Computed values

[DFT (PBE)] Y5Co4C8Cl2 (Amm2): net spin moment = 0.0 Bohr magnetons per atom
[DFT (PBE)] TiSb2 (I4/mcm): net spin moment = 0.0 Bohr magnetons per atom
[PBE+D3] P2O2F4 (Cm): net spin moment = 0.0 Bohr magnetons per atom
[DFT (PBE)] CaGeO2(OH)2 (P2_1/c): net spin moment = 0.0 Bohr magnetons per atom
[r²SCAN+rVV10] Cs2AuBr4 (Cmmm): net spin moment = 0.0 Bohr magnetons per atom
[r2SCAN meta-GGA] MnCuP (P4/nmm): net spin moment = 0.0 Bohr magnetons per atom
[r²SCAN+rVV10] TlPO4 (I-4): net spin moment = 0.0 Bohr magnetons per atom
[r²SCAN+U] Fe2V4O13 (P4/mmm): net spin moment = 0.0 Bohr magnetons per atom
[r²SCAN+rVV10] MgH5S3O11F3 (P1): net spin moment = 0.0 Bohr magnetons per atom
[r2SCAN meta-GGA] Li5ON (P6_3/mmc): net spin moment = 0.0 Bohr magnetons per atom
[r²SCAN+rVV10] Y2Te2Se (R-3m): net spin moment = 0.0 Bohr magnetons per atom
[r2SCAN meta-GGA] Cu2MgTiO4 (C2/c): net spin moment = 0.0 Bohr magnetons per atom
[r2SCAN meta-GGA] Y2Rh3Ir3B (R3m): net spin moment = 0.0 Bohr magnetons per atom
[r2SCAN meta-GGA] HgInAlTe4 (I-4): net spin moment = 0.0 Bohr magnetons per atom
[r2SCAN meta-GGA] WCo7P2 (I4/mmm): net spin moment = 0.2 Bohr magnetons per atom
[r2SCAN meta-GGA] Ba3TiTc2O9 (P4/mmm): net spin moment = 0.0 Bohr magnetons per atom
[r²SCAN+rVV10] MoO3 (P31m): net spin moment = 0.0 Bohr magnetons per atom
[r2SCAN meta-GGA] PdBe3 (P6_3/mmc): net spin moment = 0.0 Bohr magnetons per atom
[r2SCAN meta-GGA] BaZnGa (Pmma): net spin moment = 0.0 Bohr magnetons per atom
[r²SCAN+rVV10] La2S3 (Pnma): net spin moment = 0.0 Bohr magnetons per atom
[r2SCAN meta-GGA] Ca2La6O9 (P-3m1): net spin moment = 0.0 Bohr magnetons per atom
[r²SCAN+rVV10] Fr4Sb2S5 (P1): net spin moment = 0.0 Bohr magnetons per atom
[DFT (PBE)] NpOsPt (Cm): net spin moment = 1.2 Bohr magnetons per atom
[r²SCAN+U] Ca2Fe3O7 (P-1): net spin moment = 0.0 Bohr magnetons per atom